DFT results

Ta5Co [P4/mmm] by DFT (PBEsol) => mean atomic volume 16 Å³/atom
ordered Mg0.25Hg0.75Te0.25Se0.75 [Cm, monoclinic] by evGW0@r²SCAN => calculated Eg 0.6 eV
CaTaN2 [R-3m, rhombohedral] by DFT (PBEsol) => min. optical phonon freq. at Γ (imag. as negative) 166.0 cm^-1, ρph(300 K) in the ab plane 35.38 μΩ·cm, phonon-limited electrical resistivity ρc at 300 K 63.11 μΩ·cm, total EPC strength λ 0.907, conduction-electron mean free path at 300 K 2.868 nm
CaLa2GeN [P4/mmm, tetragonal] by rev-vdW-DF2 => N(E) within ~0.2 eV of EF 0.428 states/eV per atom
AlP [P42/mnm, tetragonal] by GW (G₀W₀@LDA) => calculated minimum vertical band gap 2.635 eV [experimental value: AlP (zincblende, F-43m): smallest direct gap = 3.58 eV (300 K)]
Zr4Fe2Pt2Bi3Sb [C2, monoclinic] by DFT (PBEsol) => min. optical phonon freq. at Γ (imag. as negative) 78.98 cm^-1
β-GaSe [P63/mmc], at 0.5 GPa by r²SCAN+D3(BJ) => relative change in volume ΔV/V0 -1.469 %
BaLa2Pt [R3m, rhombohedral], in the unit cell of BaLa2Co by r2SCAN meta-GGA (remark: without LO-TO splitting) => ω_max(Γ) 125 cm^-1
Ag2HgBr2I2 [P1, triclinic], (010) in-plane biaxial strain of +1.5%, no out-of-plane cell relaxation by DFT (PBEsol) => strain energy per atom 1.479 meV atom⁻¹, mean in-plane stress σ∥ (positive = tensile) 0.450 GPa
NiInBi [P63mc, hexagonal] by r2SCAN meta-GGA => density ρ 9.513 g/cc, ⟨dNN⟩ 2.642 Å, a-axis length 4.361 Å, c-axis lattice parameter 8.106 Å, mean bond length between the Ni site and its 7 nearest neighbours 2.723 Å
Rb4PbP2 [R-3m, rhombohedral] by PBEsol+D3 => N(E) within ~0.2 eV of EF 1.252 states/eV per atom
Fe5Ge [Cmmm] by PET-OMat-S (machine-learned potential) (remark: without LO-TO splitting) => ω_max(Γ) 294 cm^-1